First-principles data

Compound	Symmetry	System	Functional	Remark	Result
Sn2Au4La3	C2/m, monoclinic	-	PET-OMat-S (machine-learned potential)	-	lowest optical phonon at the zone centre (negative if imaginary) 15.65 cm⁻¹
titanite-type CaGe2O5	C2/c, monoclinic	-	MS1	-	calculated widest gap near the Fermi level 3.256 eV; calculated gap between filled and empty levels 3.256 eV
ScLuS2Br2	-	2D sheet	PBEsol	doubtful	electron affinity 4.55 eV
Al2Co3Mo	P4/mmm, tetragonal	-	HSE06	-	calculated band gap 0.00 eV